Calculated properties

compound	case	theory	remark	result
a-InGaZnO4 obtained at a quenching rate of 270 K ps⁻¹	O atom (bonded to 2 Ga and 1 Zn; 3.70 Å from the defect) at an O vacancy holding one H (charge -1; as H on metal; the missing O was bonded to 2 In and 1 Zn; nearest metals In at 1.9 Å, In at 2.0 Å, In at 2.6 Å, Ga at 3.2 Å and Ga at 3.3 Å)	r²SCAN	such values missed their lab check; a learned potential made the glass; metals trap two of the electrons, and in HSE06 such forms are almost never as stable as charge +1; includes a lasting rearrangement of the glass	nuclear quadrupole coupling constant C_Q of ¹⁷O 5.65 MHz; quadrupole asymmetry parameter η 0.46
a-InGaZnO (In:Ga:Zn = 3:1:2)	O atom (neighbours In at 2.12 Å (which has 4 O), In at 2.17 Å (5 O), Zn at 2.18 Å (4 O), In at 2.22 Å (5 O); 2.54 Å from the defect) at interstitial H (charge -1; as H on metal; nearest metals Zn at 1.8 Å, In at 1.8 Å, Ga at 2.3 Å, Zn at 2.6 Å and In at 3.5 Å)	HSE06 on r2SCAN geometries	such values missed their lab check; a learned potential made the glass; usually not the lowest form at this charge	nuclear quadrupole coupling constant C_Q of ¹⁷O -3.29 MHz; quadrupole asymmetry parameter η 0.27
amorphous Ga-Zn-O with Ga:Zn = 5:1	O atom (bonded to 3 Ga; 2.86 Å from the defect) at interstitial H (charge -1; as a hydroxyl; nearest metals Ga at 2.3 Å, Zn at 2.8 Å, Ga at 3.0 Å, Ga at 3.1 Å and Ga at 3.1 Å)	HSE06 on r2SCAN geometries	such values missed their lab check; a learned potential made the glass; metals trap two of the electrons, and in HSE06 such forms are almost never as stable as charge +1	nuclear quadrupole coupling constant C_Q of ¹⁷O -5.40 MHz
a-InGaZnO (In:Ga:Zn = 2:1:2)	O atom (bonded to 3 In and 1 Ga; 2.87 Å from the defect) at an O vacancy holding two H (charge +2; as one H on metal and a hydroxyl; the missing O was bonded to 2 In, 1 Ga and 1 Zn; nearest metals Zn at 1.9 Å, In at 2.2 Å, Ga at 2.4 Å, In at 2.6 Å and Zn at 3.2 Å)	HSE06 on r2SCAN geometries	such values missed their lab check; a learned potential made the glass	nuclear quadrupole coupling constant C_Q of ¹⁷O -1.42 MHz